Computed values

| Crystal | Symmetry | Case | Functional | Remark | Result |
|---|---|---|---|---|---|
| Y5Ti3N8 | R-3m, rhombohedral | - | PBEsol+DMFT | - | maximum dynamically screened moment of a d shell in the paramagnetic state 0.091 μ_B; maximum instantaneous local moment of a d shell 1.363 μ_B; quasi-particle mass in units of the bare band mass 1.125 |
| CrAu2 | I4/mmm | +2.4% uniaxial strain along [001], other dimensions held | PBEsol+DMFT | - | maximum dynamically screened moment of a d shell in the paramagnetic state 4.315 μ_B; maximum instantaneous local moment of a d shell 4.404 μ_B |
| Sc3Fe2Ru6Ni | R-3m, rhombohedral | same cell size and shape as Sc3Fe2Co6Ni | PBEsol+DMFT | - | maximum dynamically screened moment of a d shell in the paramagnetic state 0.873 μ_B; maximum instantaneous local moment of a d shell 1.930 μ_B; quasi-particle mass in units of the bare band mass 1.627 |
| FeB-type titanium monosilicide | Pnma, orthorhombic | shear strain of +4.5% between the [010] and [001] directions | PBEsol+DMFT | - | maximum dynamically screened moment of a d shell in the paramagnetic state 0.066 μ_B; maximum instantaneous local moment of a d shell 1.637 μ_B; quasi-particle mass in units of the bare band mass 1.136 |
| Sr3NiO4 | Pm-3m, cubic | same cell size and shape as Sr3PbO4 | PBEsol+DMFT | - | maximum dynamically screened moment of a d shell in the paramagnetic state 1.959 μ_B; maximum instantaneous local moment of a d shell 1.972 μ_B |
| CoGaGe | P4/nmm | +1.2% biaxial strain in the (001) plane | PBEsol+DMFT | - | maximum dynamically screened moment of a d shell in the paramagnetic state 0.301 μ_B; maximum instantaneous local moment of a d shell 1.381 μ_B; quasi-particle mass in units of the bare band mass 1.506 |
| MnCo4MgAl2 | Pmmm, orthorhombic | - | PBEsol+DMFT | - | maximum dynamically screened moment of a d shell in the paramagnetic state 3.161 μ_B; maximum instantaneous local moment of a d shell 3.407 μ_B |
| CoNiAg | P3m1 | - | PBEsol+DMFT | - | maximum dynamically screened moment of a d shell in the paramagnetic state 1.376 μ_B; maximum instantaneous local moment of a d shell 1.783 μ_B; quasi-particle mass in units of the bare band mass 3.924 |
| PdNi6Si4 | P3m1, trigonal | same cell size and shape as PdNi6Ge4 | PBEsol+DMFT | - | maximum dynamically screened moment of a d shell in the paramagnetic state 0.144 μ_B; maximum instantaneous local moment of a d shell 1.020 μ_B; quasi-particle mass in units of the bare band mass 1.379 |
| Nb3B4 | Immm, orthorhombic | - | PBEsol+DMFT | - | maximum dynamically screened moment of a d shell in the paramagnetic state 0.056 μ_B; maximum instantaneous local moment of a d shell 1.683 μ_B; quasi-particle mass in units of the bare band mass 1.065 |
| BiMoN2 | R-3m | - | PBEsol+DMFT | - | maximum dynamically screened moment of a d shell in the paramagnetic state 0.238 μ_B; maximum instantaneous local moment of a d shell 1.713 μ_B; quasi-particle mass in units of the bare band mass 1.145 |
| CdMnSi | P4/nmm, tetragonal | - | PBEsol+DMFT | not the ground state | maximum dynamically screened moment of a d shell in the paramagnetic state 2.515 μ_B; maximum instantaneous local moment of a d shell 2.959 μ_B |